Computed values

the reaction CF3C(O)O* → CF3CO* + O* on Rh(211); rev-vdW-DF2; C-O distance in the transition state (breaking bond) 1.77 Å; magnitude of the transition state's imaginary frequency (rigid slab) 340 cm-1; net Bader charge on the adsorbate in the transition state -1.06 e; zero-point correction to the forward barrier -0.08 eV
bond scission in COH* to give OH* and a carbon adatom on Ru(0001) with a pre-existing oxygen adlayer of 9.8 atoms per nm², surface cell area 1.02 nm²; rev-vdW-DF2 (remark: the barrier may be too high, as the path starts above the reactants' lowest state); C-O distance in the transition state (breaking bond) 2.42 Å; magnitude of the transition state's imaginary frequency (rigid slab) 144 cm-1; net Bader charge on the adsorbate in the transition state -0.79 e; zero-point correction to the forward barrier -0.08 eV
the reaction HCOOH* → HCO* + OH* on Ir(111) precovered with 11.6 F per nm², 1.03 nm² cell; rev-vdW-DF2; C-O distance in the transition state (breaking bond) 1.99 Å; magnitude of the transition state's imaginary frequency (rigid slab) 301 cm-1; net Bader charge on the adsorbate in the transition state -0.26 e; zero-point correction to the forward barrier -0.08 eV
CHOH dissociation into CH and OH on the Si-terminated (011) surface of MnP-type RhSi (lattice axes b < a < c); rev-vdW-DF2; C-O distance in the transition state (breaking bond) 1.95 Å; magnitude of the transition state's imaginary frequency (rigid slab) 324 cm-1; net Bader charge on the adsorbate in the transition state -1.23 e; zero-point correction to the forward barrier -0.07 eV